PBEsol on HSE06 geometries predicts that hafnium-site manganese ($\mathrm{Mn_{Hf}}$) in ordered Hf$_{0.5}$Zr$_{0.5}$O$_{2}$ [Pc] (polar orthorhombic phase, Hf and Zr in alternate (001) planes, charge 0, spin 3/2, about C1 symmetry, nucleus: Mn with 6 O at 1.85 to 2.06 Å, part of the defect and with the most spin) (remark: not checked against measurements) has a ⁵⁵Mn NQCC (eQV_zz/h) of 7.82 MHz.

transition-state theory on r2SCAN+rVV10 gives the reaction Si-O + HBr → Si-Br + H-O of one molecule with one Si-O bond in glassy SiO_x at x = 1.75 (Si$_{40}$O$_{70}$ structural model) (at one Si–O bond (1.65 Å) chosen for its low-lying transition state, where the attacked Si has 3 O and 1 Si neighbors and the leaving O has 2 Si neighbors and a bond angle of 135°) (remark: not checked against measurements; the glass is a bond-switching model; rough, as the saddle's unstable mode wasn't resolved; no tunnelling or back reaction) a log10 prefactor (s⁻¹, incl. ZPE term, 25 °C) of 10.9, a log10(k/s⁻¹) at 400 °C, with the molecule already next to the bond of 8.0, a decadic logarithm of the rate in s⁻¹, normalised per bond, with the dissolved molecules in equilibrium with 1 bar of gas at 400 °C of 1.7, a log10 prefactor (s⁻¹, incl. ZPE term, 400 °C) of 11.6, a log10(k/s⁻¹) at 900 °C, with the molecule already next to the bond of 9.8 and a decadic logarithm of the rate in s⁻¹, normalised per bond, with the dissolved molecules in equilibrium with 1 bar of gas at 900 °C of 3.2.

r2SCAN gives W on Hf's site next to a vacancy of O in monoclinic HfO2 [P21/c] (on the O site with 4 Hf neighbours at a mean 2.20 Å, net spin 2 μB at charge 0 and 3 μB at charge -1, in a metastable form at charge -1) (remark: this method missed its lab check) a charge-state transition level (0/-) referenced to the VBM of 4.39 eV and a charge-state transition level (0/-) under the CBM of 0.20 eV.

r2SCAN+rVV10//rev-vdW-DF2 predicts that the reaction Al(N(CH$_{3}$)$_{2}$)2(Cp)* → Al(N(CH$_{3}$)$_{2}$)(Cp)* + N(CH$_{3}$)$_{2}$* on Al-terminated NiAl(100) (remark: the same calculation in rev-vdW-DF2 missed its lab check) has an E$_{TS}$ relative to the gas-phase reactant of -3.68 eV.

r2SCAN predicts that an ordered alloy with Sn substituting for 1 of 16 Mo atoms in Mo [Im-3m] (Mo$_{15}$Sn (Pm-3m), neutral cell, [100] uniaxial tension with lateral and shear stresses relaxed) has a lateral strain normal to both the tensile axis and [010] at 15% elongation of -4.6 % and a lateral strain normal to both the tensile axis and [010] at 17.5% elongation of -5.5 %.

LDA predicts that polar orthorhombic (Pca21) HfO2 with Y on 6.25% of the cation sites and Nb on 6.25% of the cation sites ((001) film at +2% biaxial strain, one quasi-random Hf28Y2Nb2O64 cell, lowest unconstrained path found for polarization reversal in 32 formula units) (remark: not checked against measurements; the path passes a structure below both polar states; its saddle is one of uniform reversal) has an activation barrier for ferroelectric switching of 20.7 meV per formula unit.

r2SCAN on HSE06 geometries predicts that germanium-site technetium ($\mathrm{Tc_{Ge}}$) in rutile GeO$_{2}$ (charge 0, spin 3/2, about D2h symmetry, nucleus: Tc with 6 O at 1.97 to 1.98 Å, part of the defect and with the most spin) (remark: not checked against measurements) has a quadrupole coupling constant C$_{Q}$ of ⁹⁹Tc of -16.0 MHz.

HSE06 predicts that Y on Al's site next to Zn on Al's site in wurtzite AlN [P63mc] (charge +1, spin 1, about C1 symmetry, nucleus: Al with 4 N at 1.87 to 1.91 Å, 4.61 Å from the atom with the most spin) has an aluminum-27 nuclear quadrupole coupling eQV_zz/h of 5.09 MHz, an asymmetry parameter η of 0.35, a Voronoi atomic spin population ρ of -0.004 electrons, a site-projected net spin of s character (PAW sphere) of -0.003 electrons, an integrated p spin density inside the atomic PAW sphere of -0.004 electrons and an integrated d spin density inside the atomic PAW sphere of 0.003 electrons.